HSE06 hybrid DFT predicts that the Wᵢ defect in hexagonal gallium nitride (charge +1, spin 1/2, about Cs symmetry, nucleus: Ga with 4 N at 1.89 to 1.98 Å and 1 W at 2.57 Å, 2.57 Å from the atom with the most spin) has a CQ(⁶⁹Ga) of -27.4 MHz, a quadrupolar asymmetry parameter ηQ of 0.82, a net spin within the atom's Voronoi cell of 0.010 electrons, a net s-electron spin within the atom's projector augmented-wave sphere of -0.002 electrons, a PAW-sphere p spin population of the atom of -0.001 electrons and an atomic d spin population ρd (PAW sphere) of 0.004 electrons.